Simulation summary

Compound & Space group & expt. & Method & Bulk elastic modulus [GPa] \\
\hline
aluminum & Fm-3m, cubic & bulk modulus 75.2 GPa & PET-MAD-S 1.6 (machine-learned potential) & 83 \\
AlBNAs & P-6m2, hexagonal & - & PET-OMat-S+D3(BJ) (machine-learned potential) & 82 \\